WC predicts that TiMo5 (space group Cmmm, no. 65) has a volume of 15 A^3/atom.
PBEsol predicts that Ag2CdGeS4 (space group I-4, no. 82) (+2.25% (001) biaxial strain, out-of-plane dimension fixed) has a lowest ω_opt(Γ) (< 0 if imaginary) of 34.85 cm⁻¹.
r²SCAN predicts that PbAl2SnO6 (space group Amm2) has an enthalpy of formation of -2.2 eV per atom.
SG4 predicts that K2CuBr (space group Cmcm, no. 63) has an enthalpy of formation of -0.6 eV per atom.
r²SCAN predicts that In4Ga3P7 (space group R3m, no. 160) has an enthalpy of formation of -0.4 eV per atom.
optPBE-vdW predicts that BeZnSn2N4 (space group I-4, no. 82) has a calculated bandgap of 0.5 eV.
PET-OMAD-S (machine-learned potential) gives Al3P2Sb (space group Cm, no. 8) a volume of 23 A^3/atom.
SOGGA11 gives Cu2In (space group Cmcm, no. 63) an electronic density of states near the Fermi level (within about 0.2 eV) of 0.304 states/eV per atom.